{"formula": "am-InGaZnO4", "case": "O atom (neighbours Ga at 1.89 Å (which has 4 O), Zn at 2.04 Å (4 O), In at 2.19 Å (5 O), In at 2.36 Å (6 O)), defect-free, melt-quenched sample 1", "xc": "HSE06 ΔSCF on r²SCAN geometries", "remark": "not checked against measurements; a learned potential made the glass", "core-level O 1s binding-energy shift (relative to its element's mean in the defect-free film) [eV]": 0.32}